Computed values

According to r2SCAN+rVV10, Pm-3m FeRh(110) on P-3m1 TiS2(0001) has a d_min (film–substrate) of 2.33 Å and a dipole-induced potential shift at the interface of -1.06 eV.
At the r2SCAN+rVV10 level, Im-3m Na(111) on Cmce Bi2TeO6(110) shows a d_min (film–substrate) of 2.18 Å and a dipole-induced potential shift at the interface of -1.91 eV.
According to r2SCAN+rVV10, cubic BaMoO₃ (111)/hexagonal MoTe₂ (0001) has a d_min (film–substrate) of 2.66 Å and a dipole-induced potential shift at the interface of -0.270 eV.
At the r2SCAN+rVV10 level, Fm-3m Ag(100) on Fm-3m NdN(100) shows a d_min (film–substrate) of 2.41 Å and a dipole-induced potential shift at the interface of 1.53 eV.
At the r2SCAN+rVV10 level, cubic AlSb (100)/orthorhombic Sr₃P₄ (100) shows a d_min (film–substrate) of 2.37 Å.
At the r2SCAN+rVV10 level, cubic Ta (110)/monoclinic Lu₂Si₂O₇ (110), coincidence cell 2 shows a d_min (film–substrate) of 2.12 Å and a dipole-induced potential shift at the interface of 1.98 eV.
According to r2SCAN+rVV10, Fm-3m YP(100) on Fd-3m LaPt2(111), fit 2 has a d_min (film–substrate) of 2.38 Å and a work function difference (YP minus LaPt₂) of 0.112 eV.
At the r2SCAN+rVV10 level, cubic ScNi₂ (100)/trigonal GaPO₄ (101̄2), coincidence cell 3 shows a d_min (film–substrate) of 2.05 Å and a dipole-induced potential shift at the interface of -2.35 eV.
According to r2SCAN+rVV10, hexagonal Ti₂AlN (0001)/monoclinic ZnAs₂ (010) has a d_min (film–substrate) of 2.43 Å and a dipole-induced potential shift at the interface of 0.0124 eV.
At the r2SCAN+rVV10 level, P6222 NbGe2(0001) on R-3m Ba3P2O8(0001) shows a d_min (film–substrate) of 2.22 Å and a dipole-induced potential shift at the interface of 3.02 eV.
At the r2SCAN+rVV10 level, cubic Al (111)/tetragonal TbVO₄ (100) shows a d_min (film–substrate) of 1.84 Å and a dipole-induced potential shift at the interface of -0.495 eV.
According to r2SCAN+rVV10, cubic Al (111)/monoclinic Ba₂Bi₂O₅ (100) has a d_min (film–substrate) of 1.83 Å and a dipole-induced potential shift at the interface of 0.917 eV.